Simulation summary

- the aqueous cleavage of the Si-C bond of Si(OH)3-CH2SiH3 (a cluster model of SiC or SiCO) by OH⁻, no further explicit waters, etchant at 1 mol/L, associative path: PBE0-D3(BJ)/SMD//B3LYP-D4 (remark: this method missed its lab check; with so few waters the separated reactants lie too high, so the etchant seems too reactive) free energy of the pre-reaction complex with respect to the isolated reactants at 25 °C -50.5 kJ/mol, G(TS1) − G(separated reactants) for Si–O formation at 25 °C 12.7 kJ/mol, free energy ΔG of the reaction intermediate referenced to infinitely separated reactants (adduct, 25 °C) -15.3 kJ/mol, G(TS2) − ΣG(isolated reactants) for Si–C bond breaking with H transfer at 25 °C 35.4 kJ/mol, Gibbs free energy of the product complex relative to the separated reactants at 25 °C -112.9 kJ/mol